Calculated properties

compound; symmetry; method; bulk modulus [GPa]
MoNiCu2; P4mm; PET-OMat-S (machine-learned potential); 177
Ba5Mg4Ga; P4/mmm; PET-OMAD-S (machine-learned potential); 18
spinel cadmium aluminate; Fd-3m; r²SCAN; 196
Fe5Co2Pd2Ni; P4/mmm; r²SCAN; 180
SrCuMnGe2; I-4m2; PBEsol; 75
Mn2Fe3Co2; C2/m; PBEsol; 222
BeAg2SnSe4; I-4; PET-OMat-S (machine-learned potential); 50
SrCaMg4O6; C2/m; PBEsol; 122
Sr2LaTaO6; C2/m; r²SCAN; 135
SrPd3CuAg; P63/mmc; MACE-MPA-0 (machine-learned potential); 86
AuNi3Sn3; Cm; PBEsol; 121
FrHO; Cmc21; PBEsol; 23
Cr2NiB2; Immm; MACE-MPA-0 (machine-learned potential); 275
Ti10PdPt; C2/m; HSE06; 143
In2PSb; P-3m1; PET-OMat-S (machine-learned potential); 50
ordered CuAlSeTe0.5S0.5; P1; PBEsol; 72